Simulation summary

Crystal; Symmetry; System; Functional; Work function [eV]
NiAs-type CrTe; P63/mmc; (11-20) surface, 4.1 Å film; PBEsol; 4.34